First-principles data

tetragonal SrMnPb2 intermetallic [I4/mmm, tetragonal] by DFT (PBEsol) (remark: not the ground state) → N(E) within ~0.2 eV of EF 0.777 states/eV per atom, spin polarization around the Fermi energy -13.68 %, largest atomic spin magnetic moment 3.806 μ_B
Fe6PtCo [P4/mmm], +3% biaxial strain in the (110) plane, other dimensions held by DFT (PBEsol) → N(E) within ~0.2 eV of EF 0.637 states/eV per atom, spin polarization around the Fermi energy -47.26 %, largest atomic spin magnetic moment 2.763 μ_B, average in-plane stress (tensile positive) 12.01 GPa